Simulation summary

Crystal	Case	Theory	Remark	¹⁷O isotropic hfcc [MHz]	Oxygen-17 principal hyperfine parameter A of smallest magnitude [MHz]	¹⁷O hyperfine coupling A<sub>yy</sub> (intermediate-magnitude principal value) [MHz]	¹⁷O hyperfine coupling A<sub>zz</sub> (largest-magnitude principal value) [MHz]
amorphous mixed oxide of indium, gallium and zinc in the atomic proportions 1:1:2	O atom (neighbours Zn at 2.02 Å (which has 4 O), Zn at 2.05 Å (4 O), Zn at 2.07 Å (5 O), In at 2.11 Å (5 O); 2.41 Å from the defect) at an O vacancy with one H 4.0 Å away (charge 0; as H on metal; the missing O was bonded to 2 In and 2 Zn; the metals nearest to the vacant site are Ga at 1.8 Å, In at 2.0 Å, Zn at 2.1 Å, Zn at 2.8 Å and Zn at 3.3 Å)	r²SCAN	not checked against measurements; a learned potential made the glass; this form is never the stable one in HSE06	-24.5	-14.6	-15.0	-43.8
amorphous InGaZnO4	O atom (neighbours Zn at 1.96 Å (which has 5 O), In at 2.12 Å (4 O), In at 2.16 Å (5 O), In at 2.36 Å (7 O); 3.14 Å from the defect) at an O vacancy holding one H (charge 0; as H on metal; the missing O was bonded to 2 In and 1 Zn; nearest metals In at 2.0 Å, In at 2.0 Å, Zn at 2.2 Å, Ga at 2.9 Å and Ga at 3.0 Å)	r²SCAN	not checked against measurements; a learned potential made the glass; it may ionize in a larger cell; this form is never the stable one in HSE06	-77.0	-65.0	-65.0	-100
amorphous mixed oxide of indium, gallium and zinc in the atomic proportions 1:2:1	O atom (neighbours Ga at 1.92 Å (which has 4 O), In at 2.23 Å (4 O), In at 2.23 Å (6 O); 3.18 Å from the defect) at an O vacancy with one H 3.8 Å away (charge 0; as H on metal; the missing O was bonded to 1 In and 2 Ga; the metals nearest to the vacant site are In at 1.5 Å, Ga at 1.8 Å, Zn at 2.3 Å, Ga at 2.8 Å and Zn at 3.7 Å)	HSE06 on r2SCAN geometries	not checked against measurements; a learned potential made the glass; this form is never the stable one in HSE06	-35.9	-19.0	-19.2	-69.4
amorphous mixed oxide of indium, gallium and zinc in the atomic proportions 4:2:3	O atom (neighbours In at 2.06 Å (which has 3 O), In at 2.15 Å (6 O), In at 2.18 Å (5 O), In at 2.23 Å (5 O); 4.28 Å from the defect) at an O vacancy holding one H (charge 0; as H on metal; the missing O was bonded to 2 In and 1 Zn; nearest metals Zn at 1.8 Å, In at 1.8 Å, In at 3.3 Å, Ga at 3.5 Å and In at 3.5 Å)	LAK on r2SCAN geometries	not checked against measurements; a learned potential made the glass; it may ionize in a larger cell; this form is never the stable one in HSE06	-81.0	-69.0	-70.0	-104